DFT results

We ran r2SCAN on an O atom (bonded to 3 In and 1 Zn at 1.98 to 2.24 Å) in amorphous indium zinc oxide with an atomic In:Zn ratio of 1:1 (defect-free, melt-quenched sample 1) (remark: such values missed their lab check; a learned potential made the glass; the sign means little, as η is near 1) and found that its NQCC C_Q for ¹⁷O is -2.11 MHz and its quadrupolar asymmetry is 0.94.